Calculated properties

## IrOCp adsorbed on Ir(100)
rev-vdW-DF2 results
remark: this method missed its lab check; an adsorbate's ring lies on the surface, and has nearly left its metal; some starts fell apart, so it may be short-lived
formation energy referenced to solid Ir and gas-phase CH₄, H₂O and H₂: 4.46 eV

## BOC(CF₃)(CHC(CF₃)(O))/Rh(100)
RPBE//rev-vdW-DF2 results
remark: the same calculation in rev-vdW-DF2 missed its lab check
formation energy with gas-phase BH₃, H₂O, CH₄, HF and H₂ molecules as reference: 9.17 eV